Calculated properties

Within DFT (PBEsol), MnPt4Ni5 (space group P4/m, no. 83) is found to have a bulk modulus B0 of 227 GPa.
Within r2SCAN meta-GGA, HfScNbB6 (space group P-6m2, no. 187) is found to have a bulk modulus B0 of 253 GPa.